compound	symmetry	case	theory	remark	result
tetragonal Al<sub>2</sub>NbMo	P4/mmm	on the lattice of TiNbAl2	PBEsol	-	ρ<sub>0λ</sub> along c 9.618 10⁻¹⁶ Ω m²
rhombohedral WV<sub>3</sub>Ta<sub>2</sub>	R-3m	-	r2SCAN	-	ρ<sub>0λ</sub> along c 19.92 10⁻¹⁶ Ω m²
tetragonal CoZnB	P4/nmm	-	r2SCAN	-	ρ<sub>0λ</sub> along c 22.96 10⁻¹⁶ Ω m²
NiCuIn4	P4/mmm	-	r2SCAN	-	ρ<sub>0λ</sub> along c 10.81 10⁻¹⁶ Ω m²
Ru2SiGe3	P3m1	-	PBEsol	-	ρ<sub>0λ</sub> along c 22.72 10⁻¹⁶ Ω m²
tetragonal PtLaGe	I4<sub>1</sub>md	-	PBEsol	-	ρ<sub>0λ</sub> along c 29.57 10⁻¹⁶ Ω m²
tetragonal AlAuMg<sub>4</sub>	I422	-	PBEsol	-	ρ<sub>0λ</sub> along c 10.61 10⁻¹⁶ Ω m²
Ni2AuAl	P4/mmm	-	PBEsol	-	ρ<sub>0λ</sub> along c 23.59 10⁻¹⁶ Ω m²; Poisson's ratio (Voigt–Reuss–Hill average) 0.300; polycrystalline P-wave velocity 5.274 km/s; polycrystalline transverse sound velocity 2.819 km/s; θ<sub>D</sub> from the mean sound velocity 402.7 K
hexagonal Ba<sub>2</sub>Zn<sub>2</sub>SiAl	P-6m2	-	PBEsol	doubtful: two programs disagree under PBEsol	ρ<sub>0λ</sub> along c 258.0 10⁻¹⁶ Ω m²
Mg3RhCu2	P-3m1	-	PBEsol	-	ρ<sub>0λ</sub> along c 8.791 10⁻¹⁶ Ω m²
rhombohedral Al<sub>4</sub>Ti	R-3m	-	r2SCAN	-	ρ<sub>0λ</sub> along c 28.29 10⁻¹⁶ Ω m²
hcp Ag	-	-	PBEsol	-	ρ<sub>0λ</sub> along c 8.666 10⁻¹⁶ Ω m²